{"formula": "gas-phase dissociative ionization e⁻ + Ni(EtCp)2 → Ni(EtCp)⁺ + EtCp + 2 e⁻", "xc": "r²SCAN-D4//ωB97X-D3(BJ)", "remark": "not checked against measurements; a ground state's spin is unsure", "thermodynamic threshold energy at 0 K [eV]": 10.14}
{"formula": "gas-phase dissociative electron attachment e⁻ + WF6(SMe2) → WF5(SMe2) + F⁻", "xc": "B2GP-PLYP-D3(BJ)//ωB97X-D3(BJ)", "remark": "not checked against measurements", "thermodynamic threshold energy at 0 K [eV]": 0.51}
{"formula": "dissociative (e,2e) reaction of gas-phase ZnHCl leading to neutral ZnCl and the H⁺ ion", "xc": "PBE0-D3(BJ)//ωB97X-D3(BJ)", "remark": "not checked against measurements", "thermodynamic threshold energy at 0 K [eV]": 16.88}
{"formula": "the gas-phase dissociative ionization e⁻ + AlMe3(PMe3) → AlMe2(PMe3) + CH3⁺ + 2 e⁻", "xc": "PBE0-D3(BJ)//ωB97X-D3(BJ)", "remark": "not checked against measurements", "thermodynamic threshold energy at 0 K [eV]": 13.39}
{"formula": "dissociative electron ionisation of isolated ScBr₂(NH₂) (products: ScBr₂, NH₂⁺, 2 e⁻)", "xc": "PBE0-D3(BJ)//ωB97X-D3(BJ)", "remark": "not checked against measurements", "thermodynamic threshold energy at 0 K [eV]": 15.39}
{"formula": "the gas-phase dissociative electron attachment e⁻ + Si(NCO)4 → Si(NCO)3 + NCO⁻", "xc": "r²SCAN-D4//ωB97X-D3(BJ)", "remark": "not checked against measurements", "thermodynamic threshold energy at 0 K [eV]": 1.72}
{"formula": "gas-phase ion-pair formation e⁻ + GeCl2(OMe) → GeCl2⁻ + OCH3⁺ (rearranged) + e⁻", "xc": "CCSD(T)//ωB97X-D3(BJ)", "remark": "not checked against measurements", "thermodynamic threshold energy at 0 K [eV]": 7.46}
{"formula": "electron-impact ion-pair formation from gas-phase GeOI giving GeO⁺ and I⁻", "xc": "PBE0-D3(BJ)//ωB97X-D3(BJ)", "remark": "not checked against measurements", "thermodynamic threshold energy at 0 K [eV]": 8.31}
{"formula": "gas-phase dissociative electron attachment e⁻ + Rh(acac)(C2H4)2 → Rh(C2H4)2 + acac⁻", "case": "acac: acetylacetonato", "xc": "PBE0-D3(BJ)//ωB97X-D3(BJ)", "remark": "not checked against measurements", "thermodynamic threshold energy at 0 K [eV]": 0.93}
{"formula": "gas-phase dissociative electron attachment e⁻ + GeMe3(tBu) → GeMe2(tBu)⁻ + CH3", "xc": "ωB97M-V//ωB97X-D3(BJ)", "remark": "not checked against measurements", "thermodynamic threshold energy at 0 K [eV]": 2.10}
{"formula": "reaction NF₂Br(g) + e⁻ → NF₂⁺(g) + Br(g) + 2e⁻", "xc": "r²SCAN-D4//ωB97X-D3(BJ)", "remark": "not checked against measurements", "thermodynamic threshold energy at 0 K [eV]": 12.73}
{"formula": "gas-phase dissociative ionization e⁻ + SiMe2(OSiMe3)2 → (CH3)3SiOSi(CH3)2OSi(CH2)(CH3)2 + H⁺ + 2 e⁻", "case": "parent molecule: octamethyltrisiloxane", "xc": "B2GP-PLYP-D3(BJ)//ωB97X-D3(BJ)", "remark": "not checked against measurements", "thermodynamic threshold energy at 0 K [eV]": 17.79}